compound, space group, case, method, remark, result
nitrogen-containing SiO2 on the (001) surface of silicon, -, Si atom (bonded to 3 O at 1.61 to 1.63 Å and 1 Se at 2.22 Å; bonded to the added Se; 1.7 Å into the amorphous SiO2 from the interface) at an N dangling bond (backed by two Si) with Se in place of the N (charge 0; 2.1 Å into the amorphous SiO2 from the interface) in a stack, PBEsol ΔSCF on HSE06 geometries, atoms' shifts narrowly missed their lab check; one small model of the interface; the frozen core made Si's shifts 12% too large in test molecules, "defect-induced shift in the Si 2p binding energy of the same atom -0.02 eV; Si 2p binding-energy shift excluding final-state screening, vs. the same atom with no defect 0.31 eV; final-state (screening) contribution to the Si 2p binding energy shift relative to the same atom in the defect-free structure -0.33 eV"
diamond cubic elemental silicon, Fd-3m, "interstitial B, charge -1, atom: Si with 4 Si at 2.30 to 2.33 Å, bonded to the defect's own Si", r2SCAN ΔSCF, such values missed their lab check; one k-point can split like atoms by about 0.3 eV; the frozen core may make Si's shifts 10 to 20% too large, Si 2p core-level shift relative to the perfect crystal -0.78 eV; initial-state contribution to the Si 2p core-level shift relative to the perfect crystal -0.62 eV; final-state contribution to the Si 2p core-level shift relative to the perfect crystal -0.16 eV